Computed values

TcLi47O24 [Pm, No. 6] was studied in r2SCAN, where its volume per atom equals 7.9 A^3/atom.

Within r2SCAN, Al2Nb [Cmmm, No. 65] is found to have a volume per atom of 16.1 A^3/atom.